formula; space group; method; computed electronic band gap from the dielectric-dependent range-separated hybrid DD-RSH-CAM [eV]
MgCdGe2P4; I-4; DD-RSH-CAM; 2.23